Computed values

formula & space group & case & functional & remark & result & lab value \\
\hline
KRbZrClI3Br2 & P1 & - & r²SCAN+rVV10 & doubtful & average electron effective mass 1.61 m_e & - \\
Fe6SnSi & P4/mmm & - & PET-OMat-S (machine-learned potential) & - & VRH shear modulus G 60.33 GPa; polycrystalline Young's modulus (Hill) 159.3 GPa; elastic stiffness constant C$_{11}$ 266.7 GPa; elastic stiffness constant C$_{12}$ 51.40 GPa; elastic stiffness constant C$_{13}$ 135.3 GPa; elastic stiffness constant C$_{33}$ 158.4 GPa & - \\
cubic ordered Mg$_{0.5}$Zn$_{0.5}$Y$_2$O$_4$ & F$\bar{4}$3m, no. 216 & - & hybrid DFT (HSE06) & - & calculated energy band gap 4.80 eV & - \\
tetragonal Cl$_5$ORb$_2$W & I4mm, no. 107 & +1.5% [001] uniaxial strain & PET-OMat-S (machine-learned potential) & - & average volume per atom 29.9 Å³/atom & - \\
Rb6OTe2 & Fm-3m & - & DFT (LDA) & - & direction-averaged hole mass m$_h$ (harmonic mean) 0.509 m_e & - \\
hexagonal AuIrLa & P$\bar{6}$m2, no. 187 & - & BLYP & - & average volume per atom 25.2 Å³/atom & - \\
rhombohedral Cd$_6$S$_7$Zn & R3m, no. 160 & - & DFT (PBEsol) & - & direction-averaged hole mass m$_h$ (harmonic mean) 0.305 m_e; VRH shear modulus G 18.73 GPa; polycrystalline Young's modulus (Hill) 51.12 GPa; elastic stiffness constant C$_{11}$ 91.80 GPa; elastic stiffness constant C$_{12}$ 48.70 GPa & - \\
tetragonal Hf$_4$PdPt & P4/mmm, no. 123 & +2.4% [001] uniaxial strain & DFT (PBEsol) & - & wavenumber of the lowest-lying optical phonon at the Brillouin zone centre (negative if imaginary) 61.86 cm-1 & - \\
tetragonal ordered LaRuSi$_{0.75}$Ge$_{0.25}$ & I4mm, no. 107 & under 1.5 GPa pressure & r²SCAN+SOC & - & electronic DOS in a window of about ±0.4 eV centered on the Fermi energy 0.653 states/eV per atom & - \\
orthorhombic zinc metatitanate & Cmc2$_1$, no. 36 & - & DFT (r2SCAN) & - & lattice parameter along the a axis 3.020 angstrom; unit cell dimension b 13.71 angstrom; lattice parameter c 5.093 angstrom; ρ$_{calc}$ 5.080 g cm⁻³; mean distance to the closest neighbouring atom 1.890 angstrom; shortest O–neighbor distance in the first coordination shell 1.841 angstrom & ZnTiO3 (R-3): density = 5.16 g/cm³ \\
tetragonal gallium(III) telluride & I4$_1$md, no. 109 & (001) in-plane biaxial strain of +1.5% & DFT (r2SCAN) & - & lattice parameter along the a axis 7.863 angstrom; lattice parameter c 11.83 angstrom; ρ$_{calc}$ 4.742 g cm⁻³; mean distance to the closest neighbouring atom 2.612 angstrom; shortest Te–neighbor distance in the first coordination shell 2.597 angstrom; longest Te bond length in the first coordination shell 2.696 angstrom & unstrained Ga2Te3 (sphalerite, F-43m): density = 5.75 g/cm³ \\
wurtzite magnesium selenide & P6$_3$mc, no. 186 & - & r²SCAN+D3(BJ)-ATM & - & wavenumber of the lowest-lying optical phonon at the Brillouin zone centre (negative if imaginary) 59.27 cm-1; average high-frequency dielectric constant 4.239; mean long-wavelength refractive index 2.059; signed birefringence (n$_ε$ − n$_ω$) 0.024 & MgSe (phase not stated): refractive index = 2.48 (at 589 nm); MgSe (rock-salt, Fm-3m): electronic permittivity = 5.95 \\
orthorhombic ordered In$_{0.75}$Al$_{0.25}$As$_{0.75}$Sb$_{0.25}$ & Pmm2, no. 25 & under 0.5 GPa pressure & CHGNet 0.3.0 (machine-learned potential) & without LO-TO splitting & highest optical phonon frequency at Γ 237 cm-1 & - \\
monoclinic AgAu$_2$Cu$_2$ & C2/c, no. 15 & - & PET-OMat-S (machine-learned potential) & - & E$_{form}$ -0.02 eV/atom & - \\
ZrTe3 & P21/m & - & DFT (LDA) & doubtful: it includes the strain energy of another functional's geometry & E$_{form}$ -0.73 eV/atom & - \\
monoclinic PtSSe & C2/m, no. 12 & - & rev-vdW-DF2 & - & wavenumber of the lowest-lying optical phonon at the Brillouin zone centre (negative if imaginary) 96.03 cm-1 & - \\